Simulation summary

According to rev-vdW-DF2//r²SCAN+rVV10, CoCp(CO)2 adsorbed on fluorinated β-Ga2O3(010), with 2.9 terminal F and 8.7 bridging F per nm² (coverage 0.73 per nm², intact) (remark: not checked against measurements; the surface is metastable, as it has a lower form; a bond of the surface opens) has an E_ads (negative for stable adsorption) of -1.59 eV.
Experiment gives IrF6 (Pnma) a formation enthalpy of -580 kJ/mol, or -0.859 eV/atom (orthorhombic). According to optB88-vdW//rev-vdW-DF2, orthorhombic iridium(VI) fluoride (remark: not checked against measurements; open d shells are described poorly without a U) has a formation enthalpy of -1.59 eV per atom.